Simulation summary

With PET-OMAD-S (machine-learned potential), we obtain for a (111)-oriented surface of bcc indium metal (18.7 Å thick) an E<sub>surf</sub> of 0.47 J m-2. Experimentally, In (phase not stated) has a mean surface energy of 0.674 J/m² (high temperature, printed temperature unit doubtful).

With DFT-PBEsol, we obtain for the (010) surface of HfZrSe4 in P21/m (7.9 Å film) (remark: doubtful: it includes the strain energy of another functional's geometry) an E<sub>surf</sub> of 0.86 J m-2.

With r²SCAN+D3(BJ), we obtain for a (100)-oriented surface of GaAl<sub>2</sub>NP<sub>2</sub> in No. 119 (7.3 Å thick) (remark: doubtful: it includes the strain energy of another functional's geometry) an E<sub>surf</sub> of 1.08 J m-2.

With DFT-PBE, we obtain for a (010)-oriented surface of CoNiB<sub>2</sub> in No. 38 (8.6 Å thick) (remark: doubtful: it includes the strain energy of another functional's geometry) an E<sub>surf</sub> of 2.81 J m-2.

Calculations on a (100)-oriented surface of LaBC in No. 107 (8.0 Å thick) with PET-OMAD-S (machine-learned potential) yield an E<sub>surf</sub> of 0.49 J m-2.

Calculations on a (001)-oriented surface of Ni<sub>3</sub>In<sub>2</sub>Sb<sub>2</sub> in No. 12 (15.4 Å thick) with DFT-PBE yield an E<sub>surf</sub> of 0.83 J m-2.

With MACE-MPA-0 (machine-learned potential), we obtain for a (11-20)-oriented surface of Al<sub>3</sub>B<sub>2</sub>P<sub>2</sub>As<sub>3</sub> in No. 160 (7.5 Å thick) an E<sub>surf</sub> of 0.47 J m-2.

Calculations on a (100)-oriented surface of LaRhGe<sub>3</sub> in No. 107 (6.6 Å thick) with DFT (LDA) (remark: doubtful: it includes the strain energy of another functional's geometry) yield an E<sub>surf</sub> of 1.25 J m-2.

With DFT-r2SCAN, we obtain for a (110)-oriented surface of TiCoNiAl in No. 99 (4.1 Å thick) (remark: doubtful: it includes the strain energy of another functional's geometry) an E<sub>surf</sub> of 1.77 J m-2.

Calculations on a (100)-oriented surface of BiSbSe<sub>3</sub> in No. 62 (11.6 Å thick) with DFT-r2SCAN (remark: doubtful: it includes the strain energy of another functional's geometry) yield an E<sub>surf</sub> of 0.09 J m-2.

With DFT (LDA), we obtain for a (001)-oriented surface of beta-manganese monoboride (6.2 Å thick) (remark: doubtful: it includes the strain energy of another functional's geometry) an E<sub>surf</sub> of 4.02 J m-2.

With DFT (LDA), we obtain for a (110)-oriented surface of calcium dihydride in No. 225 (5.7 Å thick) (remark: doubtful: it includes the strain energy of another functional's geometry) an E<sub>surf</sub> of 0.74 J m-2.

Calculations on a (001)-oriented surface of ZrTa<sub>2</sub>C<sub>3</sub> in No. 71 (4.8 Å thick) with SevenNet-l3i5 (machine-learned potential) yield an E<sub>surf</sub> of 3.27 J m-2.

With DFT-PBEsol, we obtain for a (110)-oriented surface of L10 iron platinum in No. 123 (9.5 Å thick) an E<sub>surf</sub> of 2.54 J m-2.

With DFT-PBE, we obtain for a (001)-oriented surface of B1 barium monoselenide (13.3 Å thick) an E<sub>surf</sub> of 0.28 J m-2.

Calculations on the (010) surface of CaF2 in Pnma (7.3 Å film) with vdW-DF-C09 yield an E<sub>surf</sub> of 0.92 J m-2. Experimentally, CaF2 (phase not stated) has a surface energy of 0.45 J/m² (78 K).

Calculations on a (100)-oriented surface of Li<sub>4</sub>AgCl<sub>5</sub> in No. 139 (5.6 Å thick) with DFT-PBEsol yield an E<sub>surf</sub> of 0.48 J m-2.

Calculations on the (11-20) surface of CuMnSe2 in R-3m (5.6 Å film) with PET-OMat-S (machine-learned potential) yield an E<sub>surf</sub> of 0.54 J m-2.

With PBE+D3, we obtain for a (111)-oriented surface of dicesium tin hexaiodide in No. 225 (13.3 Å thick) (remark: doubtful: it includes the strain energy of another functional's geometry) an E<sub>surf</sub> of 0.17 J m-2.

Calculations on a (110)-oriented surface of sodium lanthanum oxide in No. 141 (5.1 Å thick) with DFT-PBE yield an E<sub>surf</sub> of 1.23 J m-2.

With PW91, we obtain for a (001)-oriented surface of B27 iron monoboride (8.0 Å thick) (remark: doubtful: it includes the strain energy of another functional's geometry) an E<sub>surf</sub> of 2.80 J m-2.

With DFT-PBE, we obtain for a (100)-oriented surface of TaNbN<sub>2</sub> in No. 44 (5.9 Å thick) (remark: doubtful: it includes the strain energy of another functional's geometry) an E<sub>surf</sub> of 3.12 J m-2.

With PET-OMat-S (machine-learned potential), we obtain for a (11-20)-oriented surface of WC-type molybdenum mononitride in No. 187 (4.3 Å thick) an E<sub>surf</sub> of 1.85 J m-2.

With DFT (LDA), we obtain for the (0001) surface of α-quartz BeF2 in P3121 (7.0 Å film) (remark: doubtful: it includes the strain energy of another functional's geometry) an E<sub>surf</sub> of 1.05 J m-2.

With DFT (LDA), we obtain for a (110)-oriented surface of zinc-blende cadmium(II) telluride (6.8 Å thick) an E<sub>surf</sub> of 0.37 J m-2.

Calculations on a (100)-oriented surface of FeB-type titanium monosilicide (6.4 Å thick) with DFT (LDA) yield an E<sub>surf</sub> of 2.70 J m-2.

Calculations on the (010) surface of BaSeS in Cc (9.9 Å film) with PBE+D3 (remark: doubtful: it includes the strain energy of another functional's geometry) yield an E<sub>surf</sub> of 0.62 J m-2.

With DFT-PBE, we obtain for the (010) surface of SnSiO4 in Cmmm (9.8 Å film) an E<sub>surf</sub> of 1.15 J m-2.

Calculations on the (11-20) surface of PtCuGaAs in P3m1 (7.6 Å film) with DFT-PBE (remark: doubtful: it includes the strain energy of another functional's geometry) yield an E<sub>surf</sub> of 0.69 J m-2.

With DFT-r2SCAN, we obtain for the (10-10) surface of TiS in P63/mmc (8.3 Å film) an E<sub>surf</sub> of 1.20 J m-2.

Calculations on a (10-10)-oriented surface of TaNb<sub>2</sub>C<sub>3</sub> in No. 164 (10.9 Å thick) with DFT-PBEsol yield an E<sub>surf</sub> of 3.51 J m-2.

With DFT-PBE, we obtain for the (100) surface of Hf4AuCu in C2/m (5.7 Å film) an E<sub>surf</sub> of 2.61 J m-2.